Computed values

Task: estimate the r²SCAN result for V₂O₅ (Pmmn) (lattice fixed to that of Ta₂O₅).
Answer: theoretical band gap 1.15 eV
Experiment gives unstrained V2O5 (Pmmn) a band gap of 2.4 eV.